First-principles data

At the PBE level, C1 Ge2 Si2 [Cm, #8] shows a near-Fermi-level density of states (DOS, window half-width ≈ 0.4 eV) of 0.152 states/eV per atom. According to PBE+D3(BJ), substitutional tin on the antimony site (3-fold site) in antimony sulfide [Pnma, #62] (site fraction 1/16) (remark: doubtful) has a total magnetic moment per cell of 0.181 Bohr magnetons and a max. atomic spin moment ms of 0.038 Bohr magnetons. At the r2SCAN+rVV10 level, ordered MoS1.25Se0.25Te0.5 [P3m1, #156] shows a theoretical HOMO-LUMO gap of 0.000 eV. At the PBEsol level, Ag1 Au1 Mg6 [P4/mmm, #123] shows a unit-cell parameter a of 4.258 Å and a unit cell dimension c of 8.438 Å. At the r2SCAN+rVV10 level, substitutional aluminum on the lead site in Cd1 I4 Pb1 [R-3m, #166] (site fraction 1/4) (remark: doubtful) shows a total magnetic moment per cell of 1 Bohr magnetons and a max. atomic spin moment ms of 0.408 Bohr magnetons. According to PBE+D3, the (100) surface of BaHCl [P4/nmm] (8.8 Å film) has an ionisation energy of 5.0 eV. According to PBE, a (10-10)-oriented ordered Cd0.5Mg0.5O surface [R-3m, #166] (t_film = 5.4 Å) has a surface energy per unit area of 1.3 J/m2. At the HSE06@PBE level, a (110)-oriented ordered Hf0.5Zr0.5O2 surface [I41/a, #88] (t_film = 5.4 Å) shows a theoretical Eg of 4.8 eV. According to PET-OMat-S+D3(BJ) (machine-learned potential), Ga2TeSe [P-6m2] has an enthalpy of formation of -0.4 eV/atom. At the PBEsol level, ordered TlSe0.25S0.75 [Fmm2, #42] shows a highest Γ-point phonon frequency of the simulation cell of 282.8 1/cm and an enthalpy of mixing ΔH_mix from the I4/mcm end members TlSe and TlS of 3.205 meV/atom. At the PET-MAD-S 1.6 (machine-learned potential) level, the neutral silicon vacancy (site 11 of 11) in Si11 Sn1 [Cm, #8] (36-atom supercell, Si-rich conditions) shows a defect formation energy of 1.5 eV. According to MACE-MPA-0 (machine-learned potential), the (100) surface of Ga5P4Sb [Imm2] (8.0 Å film) has a surface energy per unit area of 0.6 J/m2.